r2SCAN-D4//ωB97X-D3(BJ) run on the gas-phase dissociative ionization e⁻ + CHI2 → CHI + I⁺ + 2 e⁻ (remark: not checked against measurements; a ground state's spin is unsure) finished: thermochemical threshold energy at 0 K = 13.13 eV
PBE0-D3(BJ)//ωB97X-D3(BJ) run on gas-phase dissociative ionization e⁻ + BH2(OEt) → BH(OEt) + H⁺ + 2 e⁻ (remark: not checked against measurements) finished: thermochemical threshold energy at 0 K = 17.88 eV
PBE0-D3(BJ)//ωB97X-D3(BJ) run on gas-phase dissociative ionization e⁻ + SnMe3(GeH3) → SnMe3 + GeH3⁺ + 2 e⁻ (remark: not checked against measurements) finished: thermochemical threshold energy at 0 K = 10.78 eV
ωB97M-V//ωB97X-D3(BJ) run on the gas-phase ion-pair formation e⁻ + Fe(CO)4 → Fe(CO)3⁻ + CO⁺ + e⁻ (remark: not checked against measurements; a ground state's spin is unsure) finished: thermochemical threshold energy at 0 K = 14.13 eV